DFT results

reaction Al(CH3)3* → Al(CH3)2* + CH3* on Al-terminated θ-CuAl2(001) precovered with 2.2 hfac per nm², 1.83 nm² cell, hfac: hexafluoroacetylacetonate; rev-vdW-DF2 (remark: the surface itself rearranges; counts from the reactant's rearranged layer; the search may have missed a lower arrangement of the layer); Al-C distance in the transition state (breaking bond): 2.58 Å; magnitude of the transition state's imaginary frequency (rigid slab): 68 cm-1; net Bader charge on the adsorbate in the transition state: -0.18 e; zero-point correction to the forward barrier: 0.04 eV
dissociation step *Al(CH$_{2}$CHCH$_{2}$)I$_{2}$ → *AlI$_{2}$ + *CH$_{2}$CHCH$_{2}$ on the (110) facet of RhAl terminated by both Al and Rh; rev-vdW-DF2; Al-C distance in the transition state (breaking bond): 3.48 Å; magnitude of the transition state's imaginary frequency (rigid slab): 58 cm-1; net Bader charge on the adsorbate in the transition state: 0.32 e; zero-point correction to the forward barrier: -0.01 eV
reaction Al(EtCp)I* → AlI* + (EtCp)* on Al/Ni-terminated NiAl(110); rev-vdW-DF2; Al-C distance in the transition state (breaking bond): 3.25 Å; magnitude of the transition state's imaginary frequency (rigid slab): 45 cm-1; net Bader charge on the adsorbate in the transition state: 0.15 e; zero-point correction to the forward barrier: -0.04 eV
reaction Al(CH3)2(Cp)* → Al(CH3)2* + (Cp)* on Al/Sc-terminated Al3Sc(111); rev-vdW-DF2; Al-C distance in the transition state (breaking bond): 2.56 Å; magnitude of the transition state's imaginary frequency (rigid slab): 90 cm-1; net Bader charge on the adsorbate in the transition state: -0.56 e; zero-point correction to the forward barrier: 0.00 eV